DFT results

formula; functional; calculated width of the largest electronic gap close to E_F [eV]; calculated highest occupied to lowest unoccupied eigenvalue gap [eV]
thortveitite-type In2Si2O7; DD-RSH-CAM; 6.630; 6.630